Computed values

With r²SCAN+rVV10, we obtain for a surface Si atom (bonded to 4 Ni and Si, and to C of the adsorbate; 0.2 Å above the adsorbate-free surface's top heavy atom) beside reacted Pt(MeCp)Me3 (split into C8H13Pt (on Si) and CH3 (on Si)) on bare NiSi(010), in the setting Pnma, whose b is the shortest axis (coverage 0.89 per nm²) (remark: the thin slab distorts; the surface is metastable, as it has a lower form; other products may be lower) a minimum Si–Ni bond length of 2.29 Å, a d_max(Si–Ni) of 2.45 Å, a r(Si-Si) of 2.45 Å and a bond length between surface Si and adsorbate C of 1.90 Å.

Calculations on the gas-phase reaction YCp2(NCO) → YCp2 + NCO with PBE0-D3(BJ) (remark: not checked against measurements) yield a bond dissociation energy at 298 K (as an enthalpy) of 523.4 kJ mol⁻¹ and a ΔS(298 K, 1 bar) for the reaction of 155 J/(mol K).